At the HSE06 hybrid DFT level, Al₃As₂Sb (I-4m2, #119) (pressure: 6 GPa) shows an atomic volume of 23 Å³/atom.
According to DFT (PBEsol), ringwoodite (Mg₂SiO₄) ((001)-plane biaxial strain: -3.6%, cell clamped out of plane) has a theoretical direct band gap of 5.619 eV. When unstrained Mg2SiO4 (forsterite, Pnma) is measured, the band gap is 8.7 eV (300 K, normal-incidence specular reflectance).
According to DFT (PBEsol), GaAl₃P₂Sb₂ (Cm, #8) (remark: doubtful) has a hole effective mass mh* harmonically averaged over directions of 0.201 mₑ.
At the HSE06 hybrid DFT level, Li₂PtH₆ (Fm-3m, #225) ((001) biaxial strain, ε = +2.4%) shows a theoretical direct band gap of 5.540 eV.